DFT-HSE06 run on ordered Sn0.875Ge0.125 (Cm) (remark: doubtful: it includes the strain energy of another functional's geometry) finished: energy of mixing from Ge and Sn in the P63/mmc structure = 26.62 meV/atom